{"formula": "the aqueous cleavage of the Si-Si bond of Si(OH)3-SiF3 (a cluster model of silicon) by water", "case": "3 further explicit waters, in pure water, associative path", "xc": "LC-ωPBE-D3(BJ)/SMD//B3LYP-D4", "remark": "this method missed its lab check; the change with temperature is unreliable", "log10(k_Eyring/s⁻¹) per bond at 80 °C in pure water": 1.9, "log10(k_Eyring/s⁻¹) per bond at 160 °C in pure water": 2.4}
{"formula": "In-Ga-O in the amorphous phase (In:Ga at. ratio 1:5)", "case": "O atom (bonded to 1 In and 2 Ga; to 2 Ga without the defect; 3.53 Å from the defect) at an O vacancy (charge +2; the missing O was bonded to 1 In and 2 Ga; nearest metals Ga at 2.5 Å, In at 2.7 Å, In at 3.4 Å, Ga at 3.6 Å and Ga at 3.7 Å)", "xc": "DFT (r2SCAN)", "remark": "such values missed their lab check; a learned potential made the glass; includes a lasting rearrangement of the glass", "C_Q(¹⁷O) [MHz]": 5.08, "quadrupolar asymmetry parameter ηQ": 0.60}